{"compound": "reaction Ru(EtCp)(dmpd)* → Ru(EtCp)* + dmpd* on Ru(10-15) precovered with 11.8 H per nm²", "system": "1.69 nm² cell, dmpd: 2,4-dimethylpentadienyl", "method": "r2SCAN+rVV10//rev-vdW-DF2", "remark": "the same calculation in rev-vdW-DF2 missed its lab check on clean surfaces' barriers; the clean surface was searched harder than the layer", "change in transition-state energy from the clean surface, with both energies relative to the gas [eV]": 1.60}
{"compound": "reaction Mo((CH3)3CN)2Cl2* + O* → Mo(CH3C(CH2)(CH3)N)((CH3)3CN)Cl2* + OH* on Mo(110) precovered with 9.1 O per nm²", "system": "1.75 nm² cell", "method": "rev-vdW-DF2", "remark": "this method missed its lab check on clean surfaces' barriers; the clean surface's cell may differ in width", "change in transition-state energy from the clean surface, with both energies relative to the gas [eV]": 2.28}